Calculated properties

argon–chromium neutral-atom pair in isolation, state: lowest found, energy reference: free atoms by scalar-relativistic ωB97M-V (remark: not checked against measurements) -> energy relative to the separated atoms at R = 3 Å 0.141 eV